Calculated properties

Formula & Symmetry & Case & Method & Remark & Surface energy [J/m2] \\
\hline
(3 3 1)-oriented inverse Heusler AlCoFe₂ surface & - & - & DFT-r2SCAN & - & 2.38 \\
(0001)-oriented Ti₃Zr surface & No. 194 & - & DFT-r2SCAN & - & 2.02 \\
(0 3 1)-oriented Ti₃SbN surface & No. 74 & - & DFT-r2SCAN & - & 1.53 \\
CsDyO2 & P63/mmc & (0001) surface & r²SCAN+rVV10 & - & 0.52 \\
CdGeO3 ilmenite & R-3 & (0001) surface & DFT-r2SCAN & - & 0.74 \\
(1 0 0)-oriented Tl₄SI₂ surface & No. 55 & - & r²SCAN+rVV10 & - & 0.23 \\
SrRuO4 & I41/a & (213) surface & DFT-r2SCAN & - & 0.59 \\
(1 1 2)-oriented Sn₄Mn surface & No. 139 & - & r²SCAN+rVV10 & - & 0.73 \\
(1 3 1)-oriented Hf₃Se surface & No. 63 & - & DFT-r2SCAN & - & 1.55 \\
(1 0 0)-oriented ZnMgS₂ surface & No. 115 & - & DFT-r2SCAN & - & 0.60 \\
(3 3 1)-oriented cubic Laves phase Pt₂Na surface & - & - & DFT-r2SCAN & - & 1.42 \\
Y3GeN2 & P63/mmc & (21-30) surface & r²SCAN+rVV10 & - & 1.52 \\
(112̄0)-oriented Fe₃MnZr₂ surface & No. 166 & - & DFT-r2SCAN & - & 2.38 \\
(1 0 4)-oriented FeMnCaGe₂ surface & No. 129 & - & DFT-r2SCAN & perhaps lowered by a distortion & 1.18 \\
(1 1 0)-oriented CuMnZr₄ surface & No. 124 & - & DFT-r2SCAN & - & 1.87 \\
(1 1 1)-oriented InLiK₂F₆ surface & No. 225 & - & DFT-r2SCAN & perhaps lowered by a distortion & 0.93 \\
Cu6I5Br & P3m1 & (10-10) surface & r²SCAN+rVV10 & - & 0.22 \\
(3 1 0)-oriented Hg₃Se₂F₂ surface & No. 199 & - & r²SCAN+rVV10 & - & 0.50 \\
CsDyCdSe3 & Cmcm & (130) surface & r²SCAN+rVV10 & - & 0.44 \\
(213̄0)-oriented Ga₆Ni₄Y surface & No. 187 & nonmagnetic calculation & DFT-r2SCAN & - & 1.43 \\
(112̄0)-oriented AlCo₂Fe₂ surface & No. 166 & - & DFT-r2SCAN & - & 2.44 \\
(0 0 1)-oriented Li₂SO₄·H₂O surface & No. 4 & - & r²SCAN+rVV10 & - & 0.39 \\
ReCo2 & Fd-3m & (100) surface & DFT-r2SCAN & - & 3.05 \\
(1 3 0)-oriented Bi₂ZrCs₂ surface & No. 72 & - & DFT-r2SCAN & - & 0.15 \\
(1 1 2̄)-oriented InMgCuTe₃ surface & No. 8 & - & r²SCAN+rVV10 & - & 0.52 \\
(1 0 0)-oriented BiPd₆Fe surface & No. 225 & - & DFT-r2SCAN & - & 1.42 \\
Sn5Se6 & C2/m & (100) surface & r²SCAN+rVV10 & - & 0.27 \\
(1 2 0)-oriented Ni₉ZnO₁₀ surface & No. 2 & - & r²SCAN+U & - & 1.10 \\
(1 0 0)-oriented Sn₂Zn₂As₃N surface & No. 5 & - & DFT-r2SCAN & - & 0.69 \\
HgZn2SeS2 & Cmc21 & (010) surface & r²SCAN+rVV10 & - & 0.49 \\
(0 0 1)-oriented Ga₄V₂Dy surface & No. 139 & - & DFT-r2SCAN & - & 1.57 \\
(0 0 1)-oriented CoSc₅ surface & No. 63 & - & DFT-r2SCAN & - & 1.11 \\